DFT results

MgPSe3 on SnSb2Te4 was studied in r²SCAN+rVV10, where its interlayer binding energy per unit area equals 12.8 meV/Å^2, its d_int equals 3.65 Å and its interfacial dipole equals -0.0517 eV.